Calculated properties

| Formula | Space group | Case | Theory | Result | experiment |
|---|---|---|---|---|---|
| TiHfZr2 | P4/mmm | - | DFT-PBEsol | density 8.196 g/cm³; mean distance to the nearest neighbour 3.077 Å; lattice constant a 4.351 Å; lattice constant c 4.374 Å; mean distance from the Ti site to its 12 nearest neighbours 3.082 Å | - |
| strontium monoselenide | P63/mmc, hexagonal | - | DFT-r2SCAN | density 4.418 g/cm³; mean distance to the nearest neighbour 3.155 Å; lattice constant a 4.355 Å; lattice constant c 7.623 Å; mean distance from the Sr site to its 6 nearest neighbours 3.155 Å | SrSe (Fm-3m): density = 4.54 g/cm³ |
| ordered WSnS0.5Se3.5 | P3m1, trigonal | - | r2SCAN+rVV10 | density 7.266 g/cm³; mean distance to the nearest neighbour 2.612 Å; lattice constant a 3.498 Å; lattice constant c 25.66 Å; mean distance from the Sn site to its 6 nearest neighbours 2.656 Å | - |
| ordered Hf0.5Zr1.5Cu | P4mm, tetragonal | - | DFT-r2SCAN | density 8.384 g/cm³; mean distance to the nearest neighbour 2.838 Å; lattice constant a 3.200 Å; lattice constant c 11.20 Å; mean distance from the Cu site to its 12 nearest neighbours 2.966 Å | - |
| Ti3AlN2 MAX phase | - | - | DFT-r2SCAN | density 4.638 g/cm³; mean distance to the nearest neighbour 2.203 Å; lattice constant a 2.980 Å; lattice constant c 18.50 Å; mean distance from the Al site to its 12 nearest neighbours 2.898 Å | - |
| Ga4Al2BAs7 | R3m, rhombohedral | - | DFT-r2SCAN | density 4.782 g/cm³; mean distance to the nearest neighbour 2.369 Å; lattice constant a 3.931 Å; lattice constant c 67.56 Å; mean distance from the As site to its first shell of neighbours 2.408 Å | - |
| Pd2In3 | P-3m1, trigonal | ε_[11-20] = -2%, uniaxial | DFT-r2SCAN | density 9.327 g/cm³; mean distance to the nearest neighbour 2.745 Å; shortest distance from In to its first shell of neighbours 2.734 Å; longest distance from In to its first shell of neighbours 3.334 Å; mean transverse strain 0.692 % | - |
| BaPd2Si | R-3m, rhombohedral | - | DFT-r2SCAN | density 6.936 g/cm³; mean distance to the nearest neighbour 2.737 Å; lattice constant a 4.292 Å; lattice constant c 17.03 Å; mean distance from the Si site to its 6 nearest neighbours 2.531 Å | - |
| ZnSn5 | Cmmm | - | DFT-PBEsol | density 7.403 g/cm³; mean distance to the nearest neighbour 3.042 Å; lattice constant a 5.233 Å; lattice constant b 14.46 Å; lattice constant c 3.905 Å; mean distance from the Zn site to its 12 nearest neighbours 3.265 Å | - |
| antiperovskite Sr3SnO | Pm-3m | - | DFT-r2SCAN | density 4.844 g/cm³; mean distance to the nearest neighbour 2.786 Å; lattice constant a 5.146 Å; mean distance from the Sr site to its 2 nearest neighbours 2.573 Å | density = 4.78 g/cm³ (perovskite type), a = 5.12 Å (perovskite type, X-ray diffraction) |
| beryllium sulphide | P-3m1, trigonal | - | HSE06+D3 | density 2.161 g/cm³; mean distance to the nearest neighbour 2.076 Å; lattice constant a 3.443 Å; lattice constant c 6.148 Å; mean distance from the S site to its 4 nearest neighbours 2.102 Å | BeS (ZnS type, F-43m): density = 2.36 g/cm³ |
| TiNb2 | I4/mmm, tetragonal | - | DFT-r2SCAN | density 7.316 g/cm³; mean distance to the nearest neighbour 2.815 Å; lattice constant a 3.309 Å; lattice constant c 9.688 Å; mean distance from the Nb site to its 13 nearest neighbours 3.004 Å | - |
| Mg3CdTe3S | R3m | - | DFT-r2SCAN | density 4.006 g/cm³; mean distance to the nearest neighbour 2.624 Å; lattice constant a 8.904 Å; lattice constant c 10.87 Å; mean distance from Te to its 4 nearest neighbours 2.793 Å; mean distance from S to its 4 nearest neighbours 2.536 Å | - |
| Pb4S3Te | Cmmm | - | DFT-HSE06 | density 7.652 g/cm³; mean distance to the nearest neighbour 3.007 Å; lattice constant a 8.642 Å; lattice constant b 12.23 Å; lattice constant c 4.322 Å; mean distance from S to its 6 nearest neighbours 3.025 Å | - |
| K2HfCl2Br4 | C2/m | - | DFT-r2SCAN | density 3.774 g/cm³; mean distance to the nearest neighbour 2.686 Å; lattice constant a 12.56 Å; lattice constant b 7.483 Å; lattice constant c 7.577 Å; β of the conventional cell 126.9 ° | - |
| ordered Hf0.5Zr0.5Co2 | F-43m, cubic | - | DFT-r2SCAN | density 10.59 g/cm³; mean distance to the nearest neighbour 2.544 Å; lattice constant a 6.820 Å; mean distance from the Co site to its 6 nearest neighbours 2.411 Å | - |
| ordered ZnSe0.25Te0.75 | P3m1, trigonal | - | DFT-r2SCAN | density 5.537 g/cm³; mean distance to the nearest neighbour 2.573 Å; lattice constant a 4.240 Å; lattice constant c 13.93 Å; mean distance from the Zn site to its 4 nearest neighbours 2.603 Å | - |
| MoNbPd4 | Pmmm | - | DFT-r2SCAN | density 11.21 g/cm³; mean distance to the nearest neighbour 2.744 Å; lattice constant a 2.780 Å; lattice constant b 3.940 Å; lattice constant c 8.313 Å; mean distance from the Mo site to its 12 nearest neighbours 2.766 Å | - |
| ScZn2SbS3O3 | P1 | - | DFT-r2SCAN | density 4.689 g/cm³; mean distance to the nearest neighbour 2.091 Å; lattice constant a 5.678 Å; lattice constant b 5.816 Å; lattice constant c 5.967 Å; mean distance from O to its 3 nearest neighbours 2.048 Å | - |
| germanium monotelluride | Pmn21, orthorhombic | - | rVV10 | density 5.681 g/cm³; mean distance to the nearest neighbour 2.828 Å; lattice constant a 4.299 Å; lattice constant b 4.369 Å; lattice constant c 6.232 Å; mean distance from the Te site to its 3 nearest neighbours 2.900 Å | GeTe (R3m): density = 6.14 g/cm³ |
| WIr4Al3 | P4/mmm, tetragonal | - | DFT-r2SCAN | density 15.61 g/cm³; mean distance to the nearest neighbour 2.595 Å; lattice constant a 2.902 Å; lattice constant c 13.05 Å; mean distance from the Ir site to its 12 nearest neighbours 2.717 Å | - |
| calcium zirconium oxide | R3c, rhombohedral | - | DFT-PBEsol | density 4.545 g/cm³; mean distance to the nearest neighbour 2.102 Å; lattice constant a 5.633 Å; lattice constant c 14.30 Å; mean distance from the Ca site to its 6 nearest neighbours 2.393 Å | CaZrO3 (perovskite type, Pnma): density = 4.621 g/cm³ (X-ray cell volume) |
| CaPtAl2 | R3m, rhombohedral | - | DFT-r2SCAN | density 5.596 g/cm³; mean distance to the nearest neighbour 2.647 Å; lattice constant a 4.329 Å; lattice constant c 15.86 Å; mean distance from the Ca site to its 11 nearest neighbours 3.269 Å | - |
| SrAuAs | P63/mmc | - | DFT-PBEsol | density 8.266 g/cm³; mean distance to the nearest neighbour 2.822 Å; lattice constant a 4.455 Å; lattice constant c 8.403 Å; mean distance from the Sr site to its 12 nearest neighbours 3.321 Å | - |